| Formula | Symmetry | Case | Functional | Total magnetic moment per atom [μ_B/atom] |
|---|---|---|---|---|
| Cd₂MnTe₃ | Cm | +3% uniaxial strain along [010] | DFT (PBEsol) | 0.00 |
| RuOs | Cmmm | - | WC | 0.48 |